We ran LDA on Ni3AgIn8 (#89) (remark: doubtful: it includes the strain energy of another functional's geometry) and found that its ΔH_f is -0.02 eV/atom.